Relaxed structures from a DFT study of a Ge vacancy near the interface of HfO2 on Ge(001)

They can include metastable forms and reference structures, such as a clean host or a free molecule. Learned potentials proposed many of the starting structures, and made any amorphous part.

A periodic cell (Ge87H4Hf37O86, charge +1, net moment 1 μB), relaxed in r2SCAN:
214
Lattice="11.3521 0 0 0 11.3521 0 -0.0988 -0.4446 27.7928" pbc="T T T"
Ge 11.086 8.838 0.406
Ge 0.422 2.478 0.496
Ge 8.201 5.529 0.528
Ge 5.883 7.949 0.51
Ge 2.721 0.055 0.606
Ge 8.764 0.024 0.666
Ge 5.156 3.24 0.667
Ge 3.343 5.018 0.679
Ge 9.861 7.049 1.653
Ge 7.095 9.819 1.715
Ge 1.33 9.915 1.948
Ge 4.242 1.386 1.954
Ge 1.514 4.1 1.987
Ge 6.973 4.104 2.049
Ge 4.245 6.886 2.004
Ge 10.121 1.422 2.086
Ge 11.315 5.625 3.15
Ge 8.508 8.429 3.223
Ge 5.69 11.233 3.227
Ge 2.787 8.43 3.268
Ge 8.509 2.76 3.384
Ge 2.823 2.675 3.482
Ge 5.684 5.563 3.513
Ge 0.063 11.267 3.52
Ge 9.934 4.245 4.711
Ge 1.376 6.992 4.661
Ge 9.895 9.814 4.742
Ge 4.25 9.87 4.709
Ge 7.06 1.271 4.751
Ge 7.119 7.062 4.764
Ge 4.231 4.093 4.884
Ge 1.48 1.326 4.963
Ge 2.785 5.605 6.135
Ge -0.022 8.392 6.117
Ge 5.659 8.453 6.146
Ge 11.32 2.804 6.188
Ge 8.523 5.636 6.164
Ge 8.497 11.243 6.151
Ge 2.956 -0.09 6.336
Ge 5.632 2.626 6.312
Ge 7.088 4.169 7.547
Ge 4.208 7.025 7.544
Ge 9.887 1.348 7.568
Ge 1.418 4.202 7.585
Ge 9.93 7.034 7.592
Ge 1.4 9.807 7.554
Ge 7.049 9.891 7.564
Ge 5.558 0.043 8.836
Ge -0.02 -0.097 8.944
Ge 2.902 2.753 8.921
Ge 5.639 5.594 8.936
Ge 8.5 2.793 8.995
Ge -0.012 5.615 9.048
Ge 2.785 8.406 8.998
Ge 8.512 8.495 9.028
Ge 1.433 1.338 10.282
Ge 7.04 1.356 10.336
Ge 7.063 7.027 10.316
Ge 4.22 9.896 10.296
Ge 4.237 4.203 10.409
Ge 9.956 4.169 10.423
Ge 1.361 7.039 10.472
Ge 9.951 9.894 10.469
Ge 2.792 -0.072 11.733
Ge 8.522 5.681 11.749
Ge 5.635 8.432 11.72
Ge 8.54 0.029 11.836
Ge 0.045 2.707 11.807
Ge 5.672 2.766 11.804
Ge 2.725 5.575 11.87
Ge -0.005 8.475 11.978
Ge 4.151 1.373 13.149
Ge 7.27 4.096 13.109
Ge 7.041 9.93 13.06
Ge 4.191 7.003 13.189
Ge 1.329 4.15 13.308
Ge 9.891 7.007 13.345
Ge 1.475 9.942 13.323
Ge 10.031 1.347 13.376
Ge 5.887 5.652 14.28
Ge 5.495 -0.163 14.435
Ge 10.804 5.102 14.547
Ge 8.179 8.372 14.537
Ge 9.104 3.297 14.583
Ge 3.175 8.745 14.621
Ge 2.614 2.538 14.684
O 6.766 7.222 14.681
Ge 0.25 0.084 14.904
O 4.375 10.007 15.22
O 1.457 1.347 15.511
H 6.312 0.488 15.564
O 5.828 5.197 15.986
H 11.267 5.342 15.974
O 3.529 2.838 16.116
O 2.573 8.449 16.211
O 7.981 8.812 16.24
O 8.675 3 16.273
O 10.87 10.785 16.326
O 2.985 5.623 16.35
O 8.452 5.92 16.655
Hf 6.56 7.102 16.845
O 0 7.905 17.012
O 4.943 8.064 17.168
O 4.312 0.535 17.34
Hf 1.815 6.896 17.424
O 8.07 0.485 17.49
O 5.76 3.018 17.491
Hf 7.473 4.163 17.46
Hf 3.962 4.393 17.545
O 2.064 10.64 17.522
Hf 4.006 9.804 17.568
Hf 2.408 1.3 17.734
O 0.242 5.631 17.903
Hf 6.198 1.098 17.969
Hf 0.234 9.702 18.044
O 2.179 3.325 18.104
Hf 9.81 6.702 18.183
Hf 8.153 9.808 18.157
O 6.088 10.272 18.194
O 5.818 5.609 18.341
Hf 9.719 1.533 18.52
O 7.577 7.697 18.512
O 0.48 1.19 18.577
O 9.838 8.601 18.826
O 2.787 5.67 18.89
O 1.857 8.325 18.888
O 9.844 10.879 18.853
O 8.011 2.698 18.957
O 10.438 3.463 18.96
O 8.3 5.242 18.957
Hf 0.881 4.267 19.291
O 3.937 9.879 19.578
O 2.868 1.115 19.756
O 5.74 0.963 19.866
O 4.234 3.75 19.863
Hf 6.757 6.426 19.924
O 0.581 10.208 20.061
O 7.733 10.172 20.132
O 10.225 6.119 20.164
Hf 9.051 4.019 20.462
O 5.949 8.152 20.511
O 10.057 1.37 20.608
Hf 5.729 10.232 20.582
Hf 0.981 0.85 20.673
O 1.239 2.872 20.822
Hf 3.39 5.424 20.848
Hf 2.405 9.092 20.756
Hf 4.42 2.082 20.902
O 1.236 5.443 21.011
Hf 9.563 10.386 20.967
O 7.836 5.433 21.327
O 3.336 7.349 21.332
O 5.356 5.771 21.468
O 10.445 3.931 21.91
Hf 10.969 6.739 21.93
O 9.531 8.568 21.903
O 8.054 3.009 22.048
O 4.169 9.541 22.043
O 2.013 10.835 21.993
O 0.888 8.314 22.134
O 5.427 0.317 22.226
O 10.902 -0.138 22.363
O 8.364 0.134 22.363
Hf 5.157 7.751 22.403
O 3.208 1.745 22.48
O 5.336 3.143 22.503
O 3.036 4.391 22.54
Hf 1.008 3.893 22.624
Hf 9.661 1.834 22.74
O 6.745 9.209 22.726
Hf 6.772 4.491 22.762
Hf 3.646 -0.128 23.3
O 0.35 2.049 23.383
O 9.528 6.434 23.354
O 6.761 6.683 23.379
O 0.634 5.725 23.526
Hf 0.599 9.87 23.454
Hf 8.376 8.199 23.646
Hf 6.803 -0.193 23.741
Hf 3.853 3.203 23.981
O 4.604 7.489 24.337
O 2.434 9.866 24.31
O 9.555 3.401 24.425
O 10.327 9.056 24.438
O 9.281 0.976 24.619
O 5.001 10.422 24.626
O 6.712 1.618 24.749
O 1.864 3.694 24.672
O 7.383 4.527 24.729
O 4.874 4.72 24.808
O 3.101 1.395 24.925
O 7.97 9.881 24.898
O 0.289 -0.143 25.136
Hf 9.373 5.382 25.061
Hf 1.128 1.722 25.23
Hf 6.076 6.295 25.295
Hf 1.445 5.73 25.442
O 8.122 6.992 25.47
Hf 8.249 2.448 25.627
Hf 3.68 8.871 25.561
Hf 9.714 10.629 25.589
O 2.179 7.525 25.69
O 10.997 5.742 26.167
O 11.199 2.472 26.668
O 5.216 7.782 26.673
O 2.585 4.958 26.937
H 0.323 8.052 26.885
O 8.522 0.596 27.006
H 5.527 2.401 27.047
O 8.632 4.11 26.959
O 3.402 9.943 27.251
O 1.569 0.868 27.605
O 6.713 6.053 27.63
O 9.864 9.771 27.592

A periodic cell (Ge87H4Hf37O86, charge +2), relaxed in r2SCAN:
214
Lattice="11.3521 0 0 0 11.3521 0 -0.0988 -0.4446 27.7928" pbc="T T T"
Ge 11.081 8.836 0.393
Ge 0.433 2.467 0.497
Ge 8.199 5.521 0.534
Ge 5.873 7.927 0.529
Ge 2.731 0.051 0.61
Ge 8.745 0.023 0.662
Ge 5.155 3.238 0.67
Ge 3.339 5.014 0.691
Ge 9.862 7.045 1.641
Ge 7.074 9.814 1.714
Ge 1.335 9.903 1.936
Ge 4.243 1.386 1.962
Ge 1.522 4.09 2.001
Ge 10.118 1.416 2.067
Ge 6.969 4.096 2.054
Ge 4.247 6.866 2.052
Ge 11.316 5.623 3.138
Ge 8.499 8.422 3.207
Ge 5.687 11.234 3.241
Ge 2.796 8.442 3.29
Ge 8.518 2.754 3.371
Ge 2.83 2.667 3.5
Ge 0.058 11.255 3.493
Ge 5.677 5.514 3.559
Ge 7.091 1.266 4.734
Ge 9.92 4.259 4.69
Ge 1.389 6.972 4.651
Ge 9.905 9.795 4.714
Ge 7.104 7.069 4.753
Ge 4.209 9.939 4.755
Ge 1.432 1.328 4.933
Ge 4.265 4.001 4.966
Ge 2.799 5.578 6.135
Ge -0.016 8.371 6.098
Ge 5.642 8.478 6.137
Ge 8.525 11.227 6.12
Ge 11.294 2.818 6.164
Ge 8.518 5.652 6.155
Ge 2.911 0.036 6.407
Ge 5.678 2.461 6.428
Ge 7.1 4.157 7.507
Ge 4.205 7.032 7.524
Ge 1.383 9.829 7.502
Ge 7.058 9.908 7.535
Ge 9.88 1.355 7.55
Ge 1.398 4.195 7.567
Ge 9.928 7.038 7.577
Ge 5.626 0.212 8.717
Ge 11.301 -0.119 8.943
Ge 2.828 2.654 8.865
Ge 5.639 5.579 8.925
Ge 8.529 2.829 9.003
Ge -0.004 5.63 9.029
Ge 2.782 8.446 8.984
Ge 8.493 8.497 9.001
Ge 4.242 9.993 10.187
Ge 1.375 1.317 10.286
Ge 7.093 1.387 10.337
Ge 4.228 4.14 10.33
Ge 7.05 7.026 10.298
Ge 9.973 4.198 10.421
Ge 1.38 7.05 10.451
Ge 9.93 9.874 10.457
Ge 2.799 -0.049 11.727
Ge 5.621 8.5 11.664
Ge 8.545 0.028 11.838
Ge 0.045 2.712 11.824
Ge 5.668 2.758 11.786
Ge 2.74 5.545 11.83
Ge 8.516 5.701 11.758
Ge -0.01 8.467 11.965
Ge 4.151 1.386 13.146
Ge 7.248 4.105 13.076
Ge 4.193 7.03 13.117
Ge 7.031 9.944 13.054
Ge 1.331 4.162 13.311
Ge 1.468 9.952 13.275
Ge 10.014 1.361 13.358
Ge 9.89 7.019 13.356
Ge 5.87 5.669 14.282
Ge 5.493 -0.148 14.44
Ge 8.169 8.385 14.537
Ge 9.082 3.323 14.587
Ge 10.808 5.117 14.559
Ge 3.177 8.758 14.62
Ge 2.621 2.554 14.695
O 6.765 7.223 14.669
Ge 0.256 0.105 14.927
O 4.37 10.016 15.204
O 1.468 1.353 15.508
H 6.31 0.498 15.569
O 5.818 5.201 15.976
H 11.266 5.332 15.995
O 3.56 2.848 16.102
O 2.574 8.439 16.192
O 7.972 8.818 16.235
O 8.639 3.004 16.253
O 2.99 5.619 16.347
O 10.878 10.774 16.325
O 8.454 5.918 16.652
Hf 6.566 7.104 16.849
O 0.021 7.899 17.01
O 4.943 8.066 17.149
O 4.318 0.537 17.35
Hf 1.825 6.889 17.424
O 8.088 0.487 17.512
O 5.761 3.017 17.501
Hf 7.468 4.161 17.482
Hf 3.968 4.389 17.547
O 2.073 10.633 17.51
Hf 4.021 9.804 17.586
Hf 2.416 1.286 17.778
O 0.252 5.619 17.893
Hf 6.207 1.095 17.985
O 2.187 3.316 18.094
Hf 0.25 9.692 18.062
Hf 9.823 6.691 18.178
Hf 8.161 9.807 18.168
O 6.094 10.274 18.176
O 5.83 5.607 18.335
O 7.569 7.704 18.512
O 0.482 1.179 18.591
Hf 9.728 1.524 18.561
O 9.842 8.591 18.799
O 2.793 5.66 18.89
O 1.878 8.323 18.883
O 9.852 10.867 18.891
O 8.016 2.707 18.962
O 10.445 3.463 18.965
O 8.309 5.252 18.961
Hf 0.893 4.259 19.292
O 3.948 9.879 19.59
O 2.872 1.103 19.778
O 5.746 0.955 19.879
O 4.238 3.741 19.868
Hf 6.761 6.432 19.929
O 0.625 10.206 20.059
O 7.724 10.163 20.135
O 10.241 6.117 20.161
Hf 9.066 4.036 20.469
O 5.946 8.15 20.519
O 10.06 1.38 20.631
Hf 5.73 10.23 20.61
Hf 0.979 0.84 20.708
O 1.24 2.866 20.822
Hf 2.413 9.089 20.767
Hf 4.431 2.08 20.921
Hf 3.396 5.418 20.853
O 1.247 5.435 21.011
Hf 9.535 10.39 21.004
O 7.849 5.45 21.331
O 3.34 7.342 21.34
O 5.364 5.766 21.468
O 10.454 3.954 21.921
Hf 10.975 6.728 21.939
O 9.521 8.564 21.91
O 8.062 3.021 22.046
O 2.014 10.83 22.015
O 0.886 8.311 22.137
O 4.166 9.537 22.058
O 5.424 0.316 22.242
O 10.906 -0.147 22.368
O 8.355 0.14 22.366
Hf 5.155 7.745 22.412
O 3.207 1.745 22.489
O 5.344 3.145 22.515
O 3.048 4.389 22.547
Hf 1.021 3.892 22.626
O 6.742 9.211 22.727
Hf 9.657 1.847 22.756
Hf 6.779 4.499 22.761
Hf 3.643 -0.128 23.318
O 0.35 2.049 23.381
O 9.535 6.431 23.367
O 6.759 6.679 23.388
O 0.65 5.725 23.527
Hf 0.6 9.861 23.467
Hf 8.372 8.19 23.656
Hf 6.796 -0.198 23.762
Hf 3.861 3.201 23.994
O 4.607 7.488 24.349
O 2.432 9.867 24.33
O 9.546 3.391 24.43
O 10.323 9.053 24.445
O 9.256 0.97 24.618
O 5.003 10.416 24.638
O 1.869 3.691 24.678
O 7.376 4.519 24.732
O 6.686 1.619 24.757
O 4.863 4.717 24.836
O 3.103 1.39 24.933
O 7.964 9.87 24.906
O 0.278 -0.138 25.139
Hf 9.369 5.375 25.071
Hf 1.13 1.722 25.232
Hf 6.07 6.287 25.31
Hf 1.446 5.727 25.448
O 8.118 6.982 25.481
Hf 8.226 2.446 25.629
Hf 3.678 8.863 25.573
Hf 9.708 10.627 25.592
O 2.17 7.527 25.695
O 10.996 5.736 26.169
O 11.217 2.481 26.674
O 5.189 7.753 26.698
H 0.308 8.059 26.865
O 8.505 0.594 27.002
O 8.625 4.101 26.964
O 2.586 4.975 26.955
H 5.527 2.399 27.05
O 3.421 9.941 27.262
O 1.575 0.858 27.606
O 6.711 6.043 27.639
O 9.852 9.77 27.595

A periodic cell (Ge87H4Hf37O86, charge +2), relaxed in r2SCAN:
214
Lattice="11.3521 0 0 0 11.3521 0 -0.0988 -0.4446 27.7928" pbc="T T T"
Ge 0.359 2.395 0.497
Ge 8.113 5.493 0.543
Ge 5.817 7.927 0.502
Ge 11.098 8.727 0.451
Ge 2.646 0.009 0.621
Ge 5.104 3.167 0.657
Ge 3.243 4.885 0.676
Ge 8.831 11.26 0.738
Ge 9.822 6.967 1.658
Ge 7.082 9.747 1.694
Ge 4.163 6.833 1.926
Ge 4.169 1.342 1.961
Ge 6.917 4.045 2.043
Ge 1.267 9.885 1.987
Ge 1.466 3.946 2.076
Ge 10.163 1.341 2.156
Ge 11.278 5.545 3.162
Ge 2.69 8.333 3.227
Ge 8.479 8.381 3.215
Ge 5.709 11.242 3.168
Ge 8.5 2.705 3.353
Ge 5.602 5.552 3.445
Ge 2.776 2.496 3.621
Ge 0.097 11.224 3.648
Ge 4.395 9.617 4.45
Ge 7.06 1.274 4.716
Ge 9.935 4.158 4.712
Ge 1.293 6.94 4.681
Ge 7.09 7 4.71
Ge 9.836 9.765 4.732
Ge 4.197 4.103 4.804
Ge 1.63 0.984 5.308
Ge 2.742 5.561 6.118
Ge 11.281 8.391 6.139
Ge 8.46 11.232 6.14
Ge 0.005 2.711 6.215
Ge 5.643 2.699 6.178
Ge 8.512 5.594 6.168
Ge 5.648 8.426 6.174
Ge 1.383 10.058 7.207
Ge 4.022 1.254 7.294
Ge 7.041 4.181 7.52
Ge 4.134 7.021 7.503
Ge 9.829 1.353 7.562
Ge 1.358 4.212 7.607
Ge 9.883 7.027 7.594
Ge 7.035 9.896 7.58
Ge 2.715 8.568 8.809
Ge 11.305 -0.111 8.877
Ge 5.547 0.003 8.885
Ge 2.849 2.758 8.912
Ge 5.584 5.611 8.921
Ge 8.458 2.817 8.981
Ge 11.302 5.636 9.027
Ge 8.48 8.492 9.003
Ge 1.358 1.343 10.241
Ge 7.045 1.378 10.332
Ge 7.029 7.026 10.293
Ge 4.192 9.857 10.255
Ge 4.192 4.216 10.376
Ge 9.915 4.184 10.408
Ge 1.344 7.135 10.366
Ge 9.936 9.901 10.427
Ge 2.759 -0.076 11.675
Ge 5.591 8.439 11.708
Ge 8.556 0.064 11.835
Ge 0.017 2.696 11.782
Ge 5.634 2.779 11.782
Ge 2.71 5.638 11.813
Ge 8.476 5.689 11.752
Ge -0.016 8.506 11.956
Ge 7.019 9.96 13.008
Ge 4.118 1.358 13.059
Ge 7.21 4.105 13.099
Ge 1.301 4.182 13.226
Ge 4.169 7.035 13.164
Ge 9.88 7.029 13.31
Ge 1.451 10 13.294
Ge 10.034 1.382 13.383
Ge 5.846 5.686 14.323
Ge 5.508 -0.094 14.402
Ge 10.809 5.13 14.521
Ge 8.163 8.413 14.502
Ge 2.675 2.612 14.605
Ge 9.076 3.347 14.575
Ge 3.194 8.809 14.606
O 6.785 7.227 14.679
Ge 0.349 0.202 14.974
O 4.42 10.052 15.199
H 6.297 0.627 15.499
O 1.582 1.445 15.541
O 3.906 3.15 15.659
H 11.278 5.353 15.949
O 5.871 5.273 16.033
O 8.657 3.061 16.245
O 3.093 5.655 16.181
O 2.664 8.448 16.19
O 8.007 8.85 16.204
O 11.017 10.814 16.379
O 8.515 5.965 16.669
Hf 6.676 7.161 16.871
O 0.188 7.801 16.901
O 4.999 8.032 17.236
Hf 4.128 4.397 17.329
O 4.368 0.706 17.429
Hf 1.972 6.809 17.361
O 2.224 10.641 17.389
O 8.247 0.551 17.549
O 5.862 3.054 17.458
Hf 7.566 4.225 17.522
Hf 4.193 9.836 17.519
O 2.383 3.237 17.847
O 6.19 10.392 17.785
O 0.366 5.591 17.908
Hf 0.513 9.579 17.921
Hf 2.47 1.203 17.959
Hf 6.293 1.161 18.04
Hf 9.955 6.796 18.097
Hf 8.243 9.912 18.137
O 5.999 5.625 18.375
O 9.952 8.834 18.389
O 7.693 7.774 18.54
O 0.476 1.257 18.658
Hf 9.744 1.551 18.677
O 2.981 5.566 18.744
O 2.014 8.263 18.811
O 10.481 3.528 18.923
O 8.004 2.721 18.993
O 8.486 5.279 19.003
Hf 1.031 4.104 19.127
O 9.741 11.036 19.413
O 4.06 9.876 19.555
O 0.912 10.257 19.842
O 5.756 0.89 19.928
O 2.868 1.055 19.916
O 4.294 3.646 19.925
Hf 6.903 6.497 19.95
O 10.342 6.652 20.042
O 7.541 10.113 20.053
Hf 9.13 3.994 20.49
O 5.964 8.148 20.585
Hf 3.455 5.37 20.746
Hf 2.433 9.082 20.697
Hf 0.84 0.799 20.757
O 10.01 1.838 20.792
O 1.208 2.825 20.788
O 1.361 5.335 20.792
Hf 5.66 10.237 20.771
Hf 4.442 2.036 21.008
Hf 9.154 10.33 21.237
O 3.354 7.303 21.259
O 7.949 5.491 21.351
O 5.417 5.741 21.443
O 10.515 4.499 21.849
Hf 10.866 6.707 21.929
O 0.839 8.321 22.02
O 9.357 8.491 21.974
O 8.08 3.095 22.091
O 4.09 9.52 22.084
O 1.929 10.846 22.06
O 10.798 -0.207 22.202
O 5.334 0.321 22.367
Hf 5.079 7.697 22.392
O 8.179 0.229 22.473
O 3.161 1.756 22.544
Hf 1.034 3.965 22.505
O 3.068 4.41 22.516
O 5.347 3.133 22.637
Hf 6.77 4.546 22.724
Hf 9.523 1.833 22.829
O 6.696 9.273 22.771
O 0.232 2.101 23.264
Hf 3.525 -0.122 23.384
O 6.691 6.723 23.395
Hf 0.566 9.809 23.37
O 0.789 5.828 23.453
O 9.503 6.437 23.48
Hf 8.283 8.136 23.761
Hf 6.651 -0.253 23.949
Hf 3.78 3.231 24.017
O 4.509 7.456 24.331
O 2.367 9.734 24.293
O 10.306 9.012 24.419
O 9.427 3.344 24.457
O 1.758 3.674 24.595
O 9.377 0.887 24.687
O 7.23 4.617 24.685
O 4.895 10.426 24.726
O 0.302 -0.183 25.046
O 2.957 1.369 24.95
O 6.799 1.527 24.972
O 4.666 4.724 25.015
O 7.956 9.863 24.98
Hf 0.984 1.737 25.145
Hf 9.224 5.34 25.119
Hf 5.957 6.257 25.313
Hf 1.38 5.67 25.415
O 8.029 6.987 25.548
Hf 3.573 8.786 25.607
Hf 9.773 10.523 25.626
Hf 8.383 2.264 25.819
O 2.151 7.421 25.853
O 10.923 5.671 26.1
O 11.041 2.347 26.67
O 5.184 7.791 26.663
H 0.37 7.942 26.949
O 8.54 4.077 26.959
O 2.33 4.726 26.99
O 8.605 0.508 27.096
H 5.474 2.274 27.056
O 3.32 9.894 27.27
O 1.488 0.798 27.603
O 6.619 6.006 27.648
O 9.889 9.661 27.616

A periodic cell (Ge87H4Hf37O86, charge +2), relaxed in r2SCAN:
214
Lattice="11.3521 0 0 0 11.3521 0 -0.0988 -0.4446 27.7928" pbc="T T T"
Ge 11.106 8.837 0.415
Ge 0.419 2.481 0.501
Ge 8.204 5.532 0.526
Ge 5.892 7.962 0.506
Ge 2.72 0.06 0.609
Ge 8.794 0.018 0.69
Ge 5.16 3.228 0.658
Ge 3.347 5.007 0.68
Ge 9.871 7.047 1.645
Ge 7.104 9.832 1.72
Ge 4.246 1.384 1.957
Ge 1.519 4.09 2.001
Ge 6.978 4.095 2.036
Ge 4.245 6.894 1.982
Ge 1.335 9.924 1.962
Ge 10.141 1.419 2.13
Ge 11.319 5.624 3.143
Ge 8.524 8.436 3.214
Ge 5.692 11.234 3.239
Ge 2.794 8.434 3.261
Ge 8.498 2.757 3.401
Ge 2.83 2.664 3.494
Ge 5.696 5.575 3.479
Ge 0.111 11.28 3.571
Ge 1.363 7.012 4.643
Ge 9.953 4.233 4.703
Ge 7.138 7.05 4.736
Ge 9.89 9.834 4.737
Ge 4.258 9.851 4.703
Ge 7.001 1.306 4.789
Ge 4.219 4.149 4.84
Ge 1.58 1.294 5.047
Ge 8.472 -0.092 6.148
Ge 2.767 5.631 6.112
Ge 5.677 8.427 6.116
Ge 11.325 8.409 6.111
Ge 0.001 2.795 6.188
Ge 8.545 5.633 6.151
Ge 5.528 2.702 6.341
Ge 3.138 11.238 6.469
Ge 9.888 1.355 7.548
Ge 7.07 4.198 7.512
Ge 4.204 7.03 7.523
Ge 1.424 9.807 7.525
Ge 7.032 9.878 7.538
Ge 1.43 4.217 7.574
Ge 9.932 7.044 7.579
Ge 5.384 -0.032 8.719
Ge 3.017 2.779 8.826
Ge 0.002 -0.101 8.937
Ge 5.643 5.62 8.944
Ge 8.468 2.793 8.98
Ge -0.023 5.608 9.026
Ge 2.757 8.375 9.006
Ge 8.507 8.508 9.001
Ge 6.941 1.346 10.229
Ge 1.488 1.353 10.21
Ge 7.074 7.04 10.304
Ge 4.19 9.849 10.299
Ge 4.227 4.236 10.395
Ge 9.943 4.159 10.4
Ge 9.939 9.904 10.445
Ge 1.334 7.024 10.466
Ge 2.793 -0.07 11.73
Ge 8.518 5.686 11.748
Ge 5.637 8.445 11.724
Ge 8.49 0.047 11.775
Ge 0.078 2.697 11.766
Ge 5.635 2.763 11.772
Ge 2.719 5.574 11.877
Ge -0.025 8.471 11.97
Ge 4.142 1.381 13.144
Ge 7.252 4.076 13.053
Ge 7.037 9.946 13.055
Ge 4.19 7.02 13.161
Ge 10.014 1.355 13.305
Ge 1.319 4.147 13.301
Ge 1.449 9.95 13.29
Ge 9.885 7.006 13.351
Ge 5.884 5.651 14.281
Ge 5.502 -0.136 14.438
Ge 8.175 8.382 14.536
Ge 9.08 3.309 14.558
Ge 10.801 5.099 14.552
Ge 3.188 8.767 14.63
Ge 2.604 2.54 14.694
O 6.777 7.209 14.66
Ge 0.237 0.09 14.92
O 4.369 10.038 15.204
O 1.442 1.347 15.501
H 6.314 0.512 15.569
O 5.854 5.181 15.971
H 11.264 5.317 15.985
O 3.53 2.835 16.113
O 8.62 3.001 16.223
O 2.578 8.449 16.199
O 7.969 8.817 16.233
O 10.859 10.785 16.333
O 3.01 5.623 16.354
O 8.465 5.923 16.646
Hf 6.569 7.102 16.843
O 0.028 7.899 16.999
O 4.956 8.085 17.121
O 4.323 0.545 17.359
Hf 1.828 6.89 17.423
O 8.092 0.48 17.511
O 5.752 3.02 17.503
Hf 7.466 4.16 17.461
O 2.075 10.637 17.506
Hf 3.961 4.381 17.561
Hf 4.026 9.817 17.581
Hf 2.416 1.29 17.776
O 0.255 5.616 17.88
Hf 6.218 1.104 17.996
O 2.18 3.318 18.108
Hf 0.25 9.692 18.059
Hf 9.825 6.685 18.165
Hf 8.162 9.804 18.17
O 6.094 10.281 18.188
O 5.819 5.616 18.327
O 7.564 7.704 18.509
O 0.481 1.176 18.593
Hf 9.731 1.516 18.558
O 9.841 8.587 18.779
O 8.008 2.696 18.943
O 8.301 5.245 18.95
O 2.787 5.66 18.896
O 1.871 8.319 18.883
O 9.85 10.863 18.905
O 10.44 3.459 18.956
Hf 0.882 4.268 19.296
O 3.944 9.877 19.584
O 2.873 1.108 19.779
O 5.745 0.961 19.887
O 4.24 3.743 19.877
Hf 6.756 6.432 19.923
O 10.244 6.108 20.148
O 0.633 10.208 20.053
O 7.72 10.166 20.14
Hf 9.06 4.032 20.459
O 5.947 8.153 20.518
O 10.053 1.385 20.633
Hf 5.724 10.234 20.605
Hf 0.979 0.842 20.707
O 1.235 2.87 20.822
Hf 2.41 9.09 20.762
Hf 4.428 2.083 20.932
Hf 3.392 5.419 20.857
O 1.242 5.439 21.016
Hf 9.526 10.399 21.013
O 7.85 5.453 21.321
O 3.34 7.344 21.336
O 5.362 5.766 21.465
O 10.446 3.96 21.916
Hf 10.968 6.725 21.933
O 9.52 8.569 21.907
O 8.055 3.021 22.033
O 2.012 10.83 22.013
O 0.883 8.306 22.128
O 4.168 9.542 22.052
O 5.418 0.323 22.248
O 10.907 -0.148 22.366
O 8.353 0.148 22.382
Hf 5.152 7.749 22.409
O 3.198 1.748 22.493
O 5.337 3.149 22.538
Hf 1.012 3.893 22.626
O 3.041 4.396 22.555
O 6.741 9.215 22.734
Hf 9.649 1.85 22.758
Hf 6.783 4.5 22.752
Hf 3.636 -0.126 23.318
O 0.342 2.048 23.378
O 9.525 6.432 23.358
O 6.753 6.687 23.38
O 0.64 5.727 23.527
Hf 0.601 9.855 23.458
Hf 8.371 8.193 23.657
Hf 6.785 -0.205 23.77
Hf 3.846 3.211 24.007
O 4.59 7.48 24.339
O 2.436 9.846 24.314
O 9.53 3.392 24.423
O 10.329 9.045 24.444
O 9.311 0.967 24.635
O 4.997 10.422 24.642
O 1.849 3.688 24.677
O 7.36 4.545 24.718
O 6.735 1.601 24.784
O 3.088 1.391 24.936
O 4.834 4.718 24.878
O 7.974 9.88 24.911
O 0.3 -0.157 25.139
Hf 9.354 5.38 25.064
Hf 1.114 1.717 25.232
Hf 6.065 6.289 25.298
Hf 1.431 5.722 25.451
O 8.117 6.994 25.474
Hf 3.671 8.858 25.573
Hf 9.727 10.613 25.599
Hf 8.274 2.415 25.661
O 2.177 7.512 25.72
O 10.98 5.741 26.166
O 11.173 2.454 26.675
O 5.23 7.796 26.669
H 0.359 8.055 26.9
O 8.551 0.596 27.033
H 5.529 2.38 27.041
O 8.625 4.115 26.952
O 2.536 4.927 26.96
O 3.392 9.94 27.258
O 1.562 0.87 27.613
O 6.715 6.059 27.638
O 9.879 9.763 27.604
